Computed values

We ran r²SCAN+D3(BJ)-ATM on NbMo3S6Se2 (P3m1) and found that its electronic DOS in a window of about ±0.4 eV centered on the Fermi energy is 0.191 states/eV per atom. We ran LAK on alpha-Mg3Sb2 (on the lattice of Mg3Bi2) and found that its elastic stiffness c11 is 58.68 GPa, its elastic stiffness c12 is 24.79 GPa, its elastic stiffness c13 is 8.05 GPa, its elastic stiffness c33 is 63.03 GPa and its elastic stiffness c44 is -0.88 GPa. When CdZnTe2 (R3m) is calculated with DFT-r2SCAN, the total-energy difference E − E_P3m1 is -4.28 meV per atom. We ran DFT-r2SCAN on BrF6K2Te (No. 225) (at 1 GPa) and found that its average volume per atom is 22 Å³ per atom. When Cu3GeO4 (No. 12) is calculated with r²SCAN+rVV10, the electronic DOS in a window of about ±0.4 eV centered on the Fermi energy is 0.381 states/eV per atom. When AlAsGaN (No. 187) is calculated with RPBE (remark: doubtful), the electronic DOS in a window of about ±0.2 eV centered on the Fermi energy is 0.052 states/eV per atom. When Ge3Si11 (No. 44) is calculated with DFT-PBEsol, the average volume per atom is 21 Å³ per atom. When AlInSb2 (No. 156) (-1% biaxial strain in the (0001) plane) is calculated with PET-OMAD-S (machine-learned potential), the average volume per atom is 31 Å³ per atom. We ran DFT (LDA) on HfNb3O8 (C222) and found that its electronic DOS in a window of about ±0.4 eV centered on the Fermi energy is 0.426 states/eV per atom. We ran PET-OMat-S (machine-learned potential) on Fe2Ni4PdPt (No. 38) (-1% uniaxial strain along [001]) and found that its average volume per atom is 12 Å³ per atom. When an ultrathin sheet of Bi4Se3Te3 is calculated with DFT-PBE (remark: doubtful), the hole effective mass (harmonic mean over directions) is 0.646 m0. We ran SevenNet-0 (machine-learned potential) on LaLuMgO4 (No. 107) and found that its ΔH_f is -3.1 eV/atom. When NbO4Ti (No. 119) (at 2.5 GPa) is calculated with DFT-PBEsol, the density of states at the Fermi energy is 0.600 states/eV per atom, the spin polarization near the Fermi level is 49.41 % and the maximum local spin moment is 0.342 μ_B. When stishovite (O2Si) (No. 136) is calculated with DFT-PBEsol, the hole effective mass (harmonic mean over directions) is 1.227 m0. When V6CuNi (Pm-3) is calculated with optB88-vdW, the average volume per atom is 13 Å³ per atom. We ran PBEsol+D3(BJ) on AlAs3Ga2 (No. 156) and found that its average volume per atom is 22 Å³ per atom.